Simulation summary

formula, space group, functional, median of the energy distribution of optical transitions [eV]
BaSr3O8 (barium strontium oxide), Pmm2, hybrid DFT (HSE06), 11.28